Calculated properties

Compound  Space group  System  Theory  Remark  net spin magnetisation per cell [Bohr magnetons]  max. atomic spin moment ms [Bohr magnetons]
delafossite CuYO2  R-3m  Cd substituting for Cu, 25% Cd  PBE  -  0.997  0.155
Ga2CS  R3m  Cd substituting for Ga (3-fold site), 1 in 14  rSCAN  doubtful: the moment doesn't fit the electron count, so bands are partly filled on this k-mesh  0.750  0.055
KLiTa2O6  R3  neutral vacant Ta site (VTa) (site 1 of 2), 30-atom simulation cell  PBEsol  -  5  0.977
rutile TiO2  P42/mnm  neutral Ti vacancy, 24-atom cell  PBEsol  -  3.999  0.792
HfTiO4  I-4m2  V substituting for Ti, 1 in 5  PBE  -  1  0.899
layered hexagonal AlN  P6_3/mmc  neutral vacant N site (VN), 32-atom simulation cell  B3LYP  doubtful  0.500  0.036
ordered Sc0.5Al0.5N  R3m  C-on-N substitution (CN) (next to 3 Al and 1 Sc), substituted fraction x = 1/14  PBE  -  1  0.350
Pb2SnO4  P42/mbc  Bi substituting for Sn, 1 in 4  PBE  doubtful  0.334  0.056